DFT results

rev-vdW-DF2 gives CH2OH adsorbed on the (131) surface of C54-phase TiSi2 with mixed Si/Ti termination (lattice parameters a < b < c) a shortest bond from adsorbate C to surface Si of 1.96 Å, a shortest bond from adsorbate O to surface Ti of 2.13 Å, a C-H bond length within the adsorbate of 1.10 Å, a C-O bond length within the adsorbate of 1.49 Å and a O-H bond length within the adsorbate of 0.97 Å. rev-vdW-DF2 predicts that CH3CH2CH2 adsorbed on Si-terminated tetragonal WSi2(112) has a shortest bond from adsorbate C to surface Si of 1.92 Å and a C-C bond length within the adsorbate of 1.53 Å. rev-vdW-DF2 predicts that surface-bound CHCHCH on silicon-terminated CoSi2(111) has a shortest bond from adsorbate C to surface Si of 1.87 Å, a shortest bond from adsorbate C to surface Co of 2.06 Å, a longest C-H bond length within the adsorbate of 1.10 Å and a longest C-C bond length within the adsorbate of 1.44 Å. rev-vdW-DF2 gives cyclo-C(C)CCHCHCH/NiSi(111) (Ni/Si termination) (remark: the surface itself rearranges) a shortest bond from adsorbate C to surface Si of 1.85 Å, a shortest bond from adsorbate C to surface Ni of 2.07 Å, a longest C-C bond length within the adsorbate of 1.50 Å and a longest C-H bond length within the adsorbate of 1.10 Å. rev-vdW-DF2 predicts that CO(ads) on Si-terminated t-MoSi2(112) with preadsorbed Si (15.7 nm⁻²) (slab area 1.65 × 10⁻¹⁴ cm² per cell) (remark: the surface itself rearranges; the layer rearranges into a lower form than its reference; the search may have missed a lower arrangement of the layer; the layer is metastable) has a shortest bond from adsorbate C to surface Si of 1.86 Å and a C-O bond length within the adsorbate of 1.15 Å. rev-vdW-DF2 predicts that surface-bound HCHO on silicon-terminated NiSi2(111) has a shortest bond from adsorbate C to surface Si of 1.99 Å, a shortest bond from adsorbate O to surface Si of 1.69 Å, a C-H bond length within the adsorbate of 1.10 Å and a C-O bond length within the adsorbate of 1.45 Å. rev-vdW-DF2 gives surface-bound CH2CN on IrSi (011) in the b < a < c axis setting, Si-terminated a shortest bond from adsorbate C to surface Si of 2.06 Å, a shortest bond from adsorbate N to surface Si of 1.94 Å, a C-H bond length within the adsorbate of 1.10 Å, a C-C bond length within the adsorbate of 1.41 Å and a C-N bond length within the adsorbate of 1.18 Å.